{"formula": "breaking of the germanium–germanium bond in GeH(OH)2-GeH3 (a molecular model of germanium) by the OH⁻ anion with the N(CH3)4⁺ cation in water", "case": "3 extra explicit H2O, [preassociated etchant] = 1 M, associative mechanism", "xc": "ωB97M-V/C-PCM//B3LYP-D4", "remark": "this method missed its lab check", "Gibbs energy of the reactant complex relative to the separated reactants (25 °C) [kJ/mol]": 1.8, "Gibbs energy of the first transition state relative to the separated reactants (Ge-O forms and 2 H transfers, 25 °C) [kJ/mol]": 24.9, "Gibbs energy of the first intermediate relative to the separated reactants (adduct, 25 °C) [kJ/mol]": 7.7, "Gibbs energy of the second transition state relative to the separated reactants (Ge-Ge breaks, 25 °C) [kJ/mol]": 39.6, "Gibbs energy of the second intermediate relative to the separated reactants (with the bond broken and a new group on the center, 25 °C) [kJ/mol]": 28.6, "Gibbs energy of the third transition state relative to the separated reactants (H transfer, 25 °C) [kJ/mol]": 47.6}
{"formula": "Si–N bond cleavage by aqueous OH⁻ in the silicon nitride cluster model Si(NH2)3-NH2", "case": "no extra explicit waters, [etchant] = 1 mol/L, by an associative mechanism", "xc": "DLPNO-CCSD(T)/CBS//B3LYP-D4 plus ωB97M-V/SMD solvation", "remark": "this method missed its lab check; with so few waters the separated reactants lie too high, so the etchant seems too reactive", "Gibbs energy of the reactant complex relative to the separated reactants (25 °C) [kJ/mol]": 16.0, "Gibbs energy of the first transition state relative to the separated reactants (Si-O forms, 25 °C) [kJ/mol]": 55.2, "Gibbs energy of the intermediate relative to the separated reactants (adduct, 25 °C) [kJ/mol]": 22.1, "Gibbs energy of the second transition state relative to the separated reactants (Si-N breaks and H transfer, 25 °C) [kJ/mol]": 76.5, "Gibbs energy of the product complex relative to the separated reactants (25 °C) [kJ/mol]": -48.5}
{"formula": "aqueous cleavage of the Si-O bond of Si-OH at a corner of the cage Si4O6, whose other corners bear H (a cluster model of SiO2) by acid hydrolysis with H3O⁺", "case": "3 additional explicit H₂O, etchant at 1 mol L⁻¹, associative reaction path", "xc": "ωB97M-V/SMD//B3LYP-D4", "remark": "this method missed its lab check; probably too high, as the hydronium must stay beside the bond", "Gibbs energy of the reactant complex relative to the separated reactants (25 °C) [kJ/mol]": 33.7, "Gibbs energy of the first transition state relative to the separated reactants (Si-O forms, 25 °C) [kJ/mol]": 68.3, "Gibbs energy of the first intermediate relative to the separated reactants (adduct, 25 °C) [kJ/mol]": 62.0, "Gibbs energy of the second transition state relative to the separated reactants (H transfer, 25 °C) [kJ/mol]": 66.9, "Gibbs energy of the second intermediate relative to the separated reactants (adduct, 25 °C) [kJ/mol]": 65.7, "Gibbs energy of the third transition state relative to the separated reactants (H transfer, 25 °C) [kJ/mol]": 74.4}
{"formula": "attack of OH⁻, accompanied by N(CH3)4⁺, that cleaves the Si–N bond of Si(CH3)(OH)2-NHSiH3 (a molecular model of SiCN) in water", "case": "3 extra explicit H2O, [preassociated etchant] = 1 M, associative mechanism", "xc": "LC-ωPBE-D3(BJ)/SMD//B3LYP-D4", "remark": "this method missed its lab check", "Gibbs energy of the reactant complex relative to the separated reactants (25 °C) [kJ/mol]": -6.9, "Gibbs energy of the first transition state relative to the separated reactants (Si-O forms and H transfer, 25 °C) [kJ/mol]": 54.4, "Gibbs energy of the intermediate relative to the separated reactants (adduct, 25 °C) [kJ/mol]": 25.0, "Gibbs energy of the second transition state relative to the separated reactants (Si-N breaks and H transfer, 25 °C) [kJ/mol]": 65.8, "Gibbs energy of the product complex relative to the separated reactants (25 °C) [kJ/mol]": -39.5}
{"formula": "the aqueous cleavage of the Si-C bond of Si(OH)2F-CH3 (a cluster model of a low-k organosilicate) by H3PO4", "case": "3 further explicit waters, etchant at 1 mol/L, associative path", "xc": "r2SCAN-D4/SMD//B3LYP-D4", "remark": "this method missed its lab check", "Gibbs energy of the reactant complex relative to the separated reactants (25 °C) [kJ/mol]": 6.5, "Gibbs energy of the first transition state relative to the separated reactants (Si-O forms, 25 °C) [kJ/mol]": 42.8, "Gibbs energy of the intermediate relative to the separated reactants (adduct, 25 °C) [kJ/mol]": 33.1, "Gibbs energy of the second transition state relative to the separated reactants (Si-C breaks and 2 H transfers, 25 °C) [kJ/mol]": 148.3, "Gibbs energy of the product complex relative to the separated reactants (25 °C) [kJ/mol]": -73.2}
{"formula": "aqueous cleavage of the Si-N bond of Si(OSi(OH)3)(OH)2-NHSiH3 (a cluster model of nitride with silica on it) by OH⁻ with N(CH3)4⁺", "case": "3 extra explicit H2O, [preassociated etchant] = 1 M, associative mechanism", "xc": "LC-ωPBE-D3(BJ)/SMD//B3LYP-D4", "remark": "this method missed its lab check", "Gibbs energy of the reactant complex relative to the separated reactants (25 °C) [kJ/mol]": -31.9, "Gibbs energy of the first transition state relative to the separated reactants (Si-O forms and H transfer, 25 °C) [kJ/mol]": 14.5, "Gibbs energy of the first intermediate relative to the separated reactants (adduct, 25 °C) [kJ/mol]": -4.9, "Gibbs energy of the second transition state relative to the separated reactants (H transfer, 25 °C) [kJ/mol]": 18.6, "Gibbs energy of the second intermediate relative to the separated reactants (adduct, 25 °C) [kJ/mol]": -3.9, "Gibbs energy of the product complex relative to the separated reactants (25 °C) [kJ/mol]": -58.5}
{"formula": "the aqueous cleavage of the Si-O bond of Si(OSiH3)F2-OSiH3 (a cluster model of SiO2) by HF2⁻", "case": "6 further explicit waters, etchant at 1 mol/L, associative path", "xc": "ωB97M-V/C-PCM//B3LYP-D4", "remark": "this method missed its lab check", "Gibbs energy of the reactant complex relative to the separated reactants (25 °C) [kJ/mol]": 37.9, "Gibbs energy of the first transition state relative to the separated reactants (Si-F forms, 25 °C) [kJ/mol]": 38.8, "Gibbs energy of the first intermediate relative to the separated reactants (adduct, 25 °C) [kJ/mol]": 4.6, "Gibbs energy of the second transition state relative to the separated reactants (Si-F forms and H transfer, 25 °C) [kJ/mol]": 39.6, "Gibbs energy of the second intermediate relative to the separated reactants (adduct, 25 °C) [kJ/mol]": 13.3, "Gibbs energy of the third intermediate relative to the separated reactants (adduct, 25 °C) [kJ/mol]": -0.2}
{"formula": "aqueous SiH2(OH)-SnH3 + F⁻ reaction (Si–Sn cleavage, SiGeSn cluster model)", "case": "3 additional explicit H₂O, etchant at 1 mol L⁻¹, associative reaction path", "xc": "DLPNO-CCSD(T)/CBS//B3LYP-D4 plus ωB97M-V/SMD solvation", "remark": "this method missed its lab check", "Gibbs energy of the reactant complex relative to the separated reactants (25 °C) [kJ/mol]": 25.0, "Gibbs energy of the first intermediate relative to the separated reactants (adduct, 25 °C) [kJ/mol]": 34.9, "Gibbs energy of the second intermediate relative to the separated reactants (with the bond broken and a new group on the center, 25 °C) [kJ/mol]": -11.3, "Gibbs energy of the third transition state relative to the separated reactants (H transfer, 25 °C) [kJ/mol]": 18.2, "Gibbs energy of the product complex relative to the separated reactants (25 °C) [kJ/mol]": -47.0}
{"formula": "acid hydrolysis of the Al–N bond in the AlN cluster model Al(NH2)2(NH3)-NHAl(NH2)2(NH3) by aqueous H3O⁺", "case": "microsolvated by 3 additional H2O, c(etchant) = 1 mol/L, bond hydrolysis", "xc": "ωB97M-V/SMD//B3LYP-D4", "remark": "this method missed its lab check; includes the metal's uptake of water; the metal may hold too few waters; forms with a further bridge, which can be much lower, were left out", "Gibbs energy of the reactant complex relative to the separated reactants (25 °C) [kJ/mol]": -364.6, "Gibbs energy of the transition state relative to the separated reactants (Al-N breaks, 25 °C) [kJ/mol]": -310.9, "Gibbs energy of the product complex relative to the separated reactants (25 °C) [kJ/mol]": -363.4}
{"formula": "aqueous reaction of water with the SiGe model cluster Ge(SiH3)(OH)2-SiH3 that breaks the Ge–Si bond", "case": "1 further explicit water, in pure water, direct path with no adduct", "xc": "DLPNO-CCSD(T)/CBS//B3LYP-D4 plus ωB97M-V/SMD solvation", "remark": "this method missed its lab check", "Gibbs energy of the reactant complex relative to the separated reactants (25 °C) [kJ/mol]": 17.3, "Gibbs energy of the transition state relative to the separated reactants (Ge-O forms, Ge-Si breaks and H transfer, 25 °C) [kJ/mol]": 181.6, "Gibbs energy of the product complex relative to the separated reactants (25 °C) [kJ/mol]": -4.5}
{"formula": "acid hydrolysis of the Si–O bond in the SiO2 cluster model Si(OSiH3)(OH)2-OSiH3 by aqueous H3O⁺", "case": "4 additional explicit H₂O, etchant at 1 mol L⁻¹, associative reaction path", "xc": "r2SCAN-D4/SMD//B3LYP-D4", "remark": "this method missed its lab check; probably too high, as the hydronium must stay beside the bond", "Gibbs energy of the reactant complex relative to the separated reactants (25 °C) [kJ/mol]": 17.6, "Gibbs energy of the first intermediate relative to the separated reactants (adduct, 25 °C) [kJ/mol]": 68.2, "Gibbs energy of the second intermediate relative to the separated reactants (adduct, 25 °C) [kJ/mol]": 79.0, "Gibbs energy of the third intermediate relative to the separated reactants (adduct, 25 °C) [kJ/mol]": 80.8, "Gibbs energy of the product complex relative to the separated reactants (25 °C) [kJ/mol]": 38.8}
{"formula": "the aqueous cleavage of the Al-N bond of AlCl2(H2O)-NHAl(OH)2(H2O) (a cluster model of AlN) by H3PO4", "case": "3 further explicit waters, etchant at 1 mol/L, a path on which the metal first binds the new group", "xc": "r2SCAN-D4/SMD//B3LYP-D4", "remark": "this method missed its lab check; includes the metal's uptake of water; the metal may hold too few waters; forms with a further bridge, which can be much lower, were left out", "Gibbs energy of the reactant complex relative to the separated reactants (25 °C) [kJ/mol]": -34.4, "Gibbs energy of the first transition state relative to the separated reactants (Al-O forms, 25 °C) [kJ/mol]": -12.3, "Gibbs energy of the intermediate relative to the separated reactants (with the bond whole and a new group other than water on the metal, 25 °C) [kJ/mol]": -50.4, "Gibbs energy of the second transition state relative to the separated reactants (Al-N breaks, 25 °C) [kJ/mol]": 1.8, "Gibbs energy of the product complex relative to the separated reactants (25 °C) [kJ/mol]": -120.3}